Simulation summary

According to r²SCAN+D3(BJ), MgCdZn₂Te₂Se₂ (space group C2, monoclinic) has an electron effective mass of 0.14 m_e.

According to GGA-PBEsol, Rb2InBiBr5Cl (space group P1) has an electron effective mass of 0.34 m_e.

At the r²SCAN level, NaAcSeTe (space group R3m, rhombohedral) shows an electron effective mass of 0.50 m_e.

At the r²SCAN level, YGaCO (space group R3̄m, rhombohedral) shows an electron effective mass of 0.53 m_e.

At the WC level, Cs₃Li₃As₂ (space group R3̄m, rhombohedral) shows an electron effective mass of 0.19 m_e.

At the LDA level, SnHg₂ZnTe₄ (space group R3m, rhombohedral) shows an electron effective mass of 0.09 m_e.

At the GGA-PBEsol level, CsKS2 (space group Imm2) shows an electron effective mass of 0.71 m_e.

According to r²SCAN, TiAuAl (space group F4̄3m, cubic) has an electron effective mass of 0.73 m_e.

At the r²SCAN level, LiNaAg₂I₄ (space group I4̄2m, tetragonal) shows an electron effective mass of 0.29 m_e.

According to r²SCAN, Li₃BaSr₂P₃ (space group R32, rhombohedral) (remark: doubtful) has an electron effective mass of 0.22 m_e.

According to GGA-PBEsol, Mg₄Zn₄Se₃S₅ (space group P1, triclinic) has an electron effective mass of 0.19 m_e.

According to r²SCAN, HgGaAlSe₄ (space group I4̄, tetragonal) has an electron effective mass of 0.18 m_e.

According to rev-vdW-DF2, PbZn₄Se₂Te₃ (space group R3m, rhombohedral) (remark: doubtful) has an electron effective mass of 0.70 m_e.

According to HSE, K2RhO2F (space group P-3m1) has an electron effective mass of 2.59 m_e.

At the EV93 level, Cd₂ZnSeTe₂ (space group P3m1, trigonal) shows an electron effective mass of 0.12 m_e.

At the LAK level, MgCdPbSiPAs₃ (space group P1, triclinic) shows an electron effective mass of 0.08 m_e.

At the mTASK level, Cd₂Zn₂SSe₃ (space group P3m1, trigonal) shows an electron effective mass of 0.18 m_e.

At the r²SCAN level, RbIn₂ClBr₂ (space group I4/mmm, tetragonal) shows an electron effective mass of 0.42 m_e.

According to GGA-PBEsol, Gd3MoO6 (space group R-3) (remark: doubtful) has an electron effective mass of 1.30 m_e.

At the r²SCAN level, NaMgCuSe₂ (space group P2/c, monoclinic) shows an electron effective mass of 0.33 m_e.

At the r²SCAN level, ScAgO₂ (space group P6₃/mmc, hexagonal) shows an electron effective mass of 0.59 m_e.

At the GGA-PBEsol level, Sr3Sn2O7 (space group Cmmm) shows an electron effective mass of 0.28 m_e.

According to r²SCAN, ZnSiN2 (space group R3m) has an electron effective mass of 0.25 m_e.

At the LDA level, K₂CaH₃F (space group Immm, orthorhombic) shows an electron effective mass of 0.74 m_e.